Computed values

Formula; Symmetry; Method; Formation energy [eV/atom]
tetragonal SnTlRbCl₄; I4mm; r2SCAN+rVV10; -1.5